DFT results

Task: estimate the r²SCAN ΔSCF on r²SCAN+rVV10 geometries result for a surface O atom (bonded to H, and to F of the adsorbate; donating an H bond to O; 1.6 Å above the adsorbate-free surface's top heavy atom) beside reacted F2 (split into FHO (with OH from the slab, with no bond to the surface) and F (on Si)) on α-quartz SiO2(0001) surface at a geminal hydroxyl coverage of 9.7 nm⁻² (coverage 0.70 per nm²) (remark: its lab check passed, but had no case like this; other products may be lower; less sure, as electrons probably drifted into a level that the hole pulls down).
Answer: O 1s core-electron binding energy (CEBE) from the adsorbate-free substrate's vacuum level on a scale anchored to one measured line 540.40 eV, oxygen 1s core-electron binding energy shift (ΔCEBE) from the same level in the substrate 2.39 eV and final-state term of ΔEB(O 1s) relative to the substrate peak 0.20 eV

Q: What does DD-r²SCAN give for a Pd dopant on a Si site (Pd_Si) in zinc-blende Si0.5Ge0.5 [F-43m] (an ordered alloy, in its lowest form at each charge) (remark: not checked against measurements)?
A: The charge-state +1 relaxation volume, Fermi level pinned to the valence band edge is 1.5 Å³, the defect relaxation volume in charge state +1 at EF = E_CBM is -1.2 Å³, the lowest (most negative or least positive) strain derivative of the formation energy among defect orientations, (001) biaxial tension, charge state +1, Fermi level at the valence band maximum is -50 meV/%, the maximum dE_f/dε over defect orientations for biaxial tensile strain in the (001) plane, q = +1, EF at the VBM is 9 meV/%, the strain derivative of the defect formation energy for uniaxial stress along [110] (tensile strain positive), charge state +1, EF at the VBM, minimum over defect orientations is -71 meV/% and the formation energy change per unit tensile strain under [110] uniaxial stress, highest value over orientations, q = +1, EF at the valence band maximum is 23 meV/%.

Q: What does LAK give for NiRhP [P-62m] (r2SCAN structure)?
A: The average Fermi velocity is 3.41 ×10⁵ m/s.

Q: What does ωB97M-V//PBE0-D3(BJ) give for the gas-phase reaction Zr(NHEt)(NMe2)3 → ZrH(NMe2)3 + HN=CHMe (remark: not checked against measurements; the saddle lies below the separated products)?
A: The ΔH^‡(298 K), single step is 157.1 kJ/mol, the ΔG‡ (298 K, 1 bar), one step is 164 kJ/mol, the ΔG‡ (500 K, 1 bar), one step is 166 kJ/mol and the ΔG‡ (700 K, 1 bar), one step is 168 kJ/mol.

Q: What does PBEsol ΔSCF on HSE06 geometries give for the mean line of the regular O atoms inside the amorphous HfO2 in a stack of HfO2 on (110)-oriented GaAs (remark: one small model of the interface)?
A: The O 1s binding energy relative to the GaAs VBM, calibrated to one measured peak is 531.20 eV.

Q: What does r²SCAN+rVV10 give for GaMe3 adsorbed on diamond(100)-(2×1), with one H on each dimer atom (coverage 0.99 per nm², intact) (remark: not checked against measurements)?
A: The binding energy to the surface (negative if bound) is -0.45 eV.

Q: What does harmonic transition-state theory on RPBE//rev-vdW-DF2 give for CH3NH(ads) → CH3N(ads) + H(ads) on Ni-terminated δ-Ni2Si(100) (axes b < a < c)?
A: The lg(k_fwd/s⁻¹) at 200 °C is -1.9, the lg(k_fwd/s⁻¹) at 300 °C is 0.8, the lg(k_fwd/s⁻¹) at 400 °C is 2.6 and the log10 of the backward rate constant in site⁻¹ s⁻¹ at 300 °C and unit coverages is 3.8.

Q: What does HSE06 on r²SCAN geometries give for a Zn atom (bonded to 4 O; 3.48 Å from the defect) at interstitial H (charge -1; as H on metal; nearest metals Zn at 1.7 Å, Zn at 1.7 Å, Zn at 2.6 Å, Zn at 2.6 Å and Zn at 2.7 Å) in amorphous In-Zn-O with In:Zn = 1:3 (remark: such values missed their lab check; a learned potential made the glass; usually not the lowest form at this charge)?
A: The C_Q(⁶⁷Zn) is 16.6 MHz.